r²SCAN+rVV10 run on a-SiCN:H with 39 at.% H (modeled as Si36N22C28H54), reaction Si-CH3 + CH3OH → Si-OCH3 + CH4 of one molecule with one Si-CH3 bond, at one 1.86 Å bond picked as typical, with the attacked Si bonded to 3 N and 1 C, and the leaving C to 3 H and 1 Si at angles of 109°, 112° and 113° to the bond, at the transition state (remark: the glass is a bond-switching model) finished: imaginary normal-mode frequency with the remainder of the glass matrix immobilized = 1057 1/cm, distance of the departing carbon atom from the attacked silicon atom = 2.28 Å, Si–O_mol distance at the attacked Si = 1.91 Å, r(O_mol···H_transferred) = 1.18 Å, C(leaving)–H(transferred) distance = 1.40 Å
r²SCAN+rVV10 run on a-SiC:H with 42 at.% H (modeled as Si40C44H60), reaction Si-C + NH3 → Si-NH2 + H-C of one molecule with one Si-C bond, at one 1.88 Å bond picked as typical, with the attacked Si bonded to 4 C, and the leaving C to 2 H and 2 Si at angles of 107°, 108° and 111° to the bond, at the transition state (remark: the glass is a bond-switching model) finished: imaginary normal-mode frequency with the remainder of the glass matrix immobilized = 190 1/cm, distance of the departing carbon atom from the attacked silicon atom = 3.02 Å, Si–N_mol distance at the attacked Si = 1.90 Å, r(N_mol···H_transferred) = 1.02 Å, C(leaving)–H(transferred) distance = 2.06 Å
r²SCAN+rVV10 run on fluorine-doped silicate glass (SiOF) with 7 at% F (Si36F8O68 supercell), reaction Si-F + HBr → Si-Br + HF of one molecule with one Si-F bond, at one 1.58 Å bond picked as typical, with the attacked Si bonded to F at 1.58, O at 1.60, O at 1.62 and O at 1.62 Å, and the leaving F to 1 Si, at the transition state (remark: the glass is a bond-switching model) finished: imaginary normal-mode frequency with the remainder of the glass matrix immobilized = 302 1/cm, distance of the departing fluorine atom from the attacked silicon atom = 1.83 Å, Si–Br_mol distance at the attacked Si = 2.60 Å, r(Br_mol···H_transferred) = 1.71 Å, F(leaving)–H(transferred) distance = 1.13 Å
r²SCAN+rVV10 run on Si2N2O (amorphous), reaction Si-N + H2O → Si-OH + H-N of one molecule with one Si-N bond, at one 1.75 Å bond picked as typical, with the attacked Si bonded to 4 N, and the leaving N to 3 Si at angles of 90° and 151° to the bond, at the transition state (remark: a learned potential made the glass) finished: imaginary normal-mode frequency with the remainder of the glass matrix immobilized = 691 1/cm, distance of the departing nitrogen atom from the attacked silicon atom = 2.74 Å, Si–O_mol distance at the attacked Si = 1.72 Å, r(O_mol···H_transferred) = 1.00 Å, N(leaving)–H(transferred) distance = 1.71 Å
r²SCAN+rVV10 run on porous OSG (SiCOH) with CH3/Si = 2/3 (Si27C18O45H54 cell), reaction Si-CH3 + HF → Si-F + CH4 of one molecule with one Si-CH3 bond, at one 1.84 Å bond picked for a low product, with the attacked Si bonded to 3 O and 1 C, and the leaving C to 3 H and 1 Si at angles of 109°, 111° and 113° to the bond, at the transition state (remark: the glass is a bond-switching model) finished: imaginary normal-mode frequency with the remainder of the glass matrix immobilized = 591 1/cm, distance of the departing carbon atom from the attacked silicon atom = 2.11 Å, Si–F_mol distance at the attacked Si = 2.03 Å, r(F_mol···H_transferred) = 1.25 Å, C(leaving)–H(transferred) distance = 1.27 Å
r²SCAN+rVV10 run on organosilicate glass (SiCOH) with CH3/Si = 1 (Si22C22O33H66 model), reaction Si-O + H2 → Si-H + H-O of one molecule with one Si-O bond, at one 1.64 Å bond picked as typical, with the attacked Si bonded to 2 O and 2 C, and the leaving O to 2 Si at an angle of 149° to the bond, at the transition state (remark: the glass is a bond-switching model) finished: imaginary normal-mode frequency with the remainder of the glass matrix immobilized = 1002 1/cm, distance of the departing oxygen atom from the attacked silicon atom = 2.01 Å, internuclear distance r between the target silicon and the molecule's hydrogen atom that attacks it = 1.72 Å, distance d(H–H) between the molecule's attacking atom and the atom being transferred = 0.98 Å, O(leaving)–H(transferred) distance = 1.25 Å